Computed values

Q: What does DFT (PBEsol) give for ordered Ru-for-Cu substitution (1 per 16 Cu sites) in Cu [Fm-3m, #225] (neutral Cu15Ru cell of symmetry Im-3m, in tension along [110], other stresses relaxed) (remark: not checked against measurements; earlier instabilities weren't tested)?
A: The theoretical tensile strength, taken at the first true-stress peak is 5.57 GPa and the engineering strain at the peak of the tensile stress–strain curve is 7.1 %.